Computed values

Q: What does DFT-PBEsol give for CaMg₂BN₃ (space group I4/mmm, tetragonal)?
A: The effective mass of electrons is 0.27 m0.

Q: What does DFT (r2SCAN) give for BaCu₂O₂ (space group I4₁/amd, tetragonal) (+2% uniaxial strain along [100], other dimensions held)?
A: The average nearest-neighbour interatomic distance is 1.994 Å, the minimum first-shell distance around Ba is 2.623 Å and the d_max from Ba to its first coordination shell is 2.922 Å.

Task: estimate the DFT (LDA) result for SrAg₂Si₂ (space group I4/mmm, tetragonal) (+1% biaxial strain in the (001) plane).
Answer: D(E) averaged from about 0.2 eV below to about 0.2 eV above EF 0.312 states/eV per atom

Task: estimate the WC result for Na₂LiAsSe₄ (space group I4̄, tetragonal).
Answer: calculated smallest direct gap 0.773 eV